Calculated properties

Cu2MgSnTe4 (I-42m) / r2SCAN+rVV10 / enthalpy of formation -0.36 eV/atom
GdGe39AsSe32S7 (P1) / r2SCAN meta-GGA (remark: the magnetic order is undecided) / magnetic moment 0.09 Bohr magnetons per atom
Lu17Ga18HfO53N (P3m1) / r2SCAN meta-GGA / enthalpy of formation -2.94 eV/atom
Ti7In2Ga2B8 (010) surface (Pmn2_1) / r2SCAN meta-GGA / vacuum work function 4.36 eV